Al3CoIrNi (P4mm, tetragonal) | GGA-PBEsol | E_f -0.74 eV/atom
Ta2O5 (Cmmm) | GGA-PBEsol | E_f -2.89 eV/atom [expt.: Ta2O5 (phase not stated): formation enthalpy -2050 kJ/mol (293 K)]
Se4SnTi (P2/m, monoclinic), two-dimensional (2D) nanosheet, 1 monolayer | r²SCAN (remark: doubtful: it includes the strain energy of another functional's geometry) | E_f -0.78 eV/atom
TaNb2Sb (Ama2) | MACE-MPA-0 (machine-learned potential) | E_f -0.24 eV/atom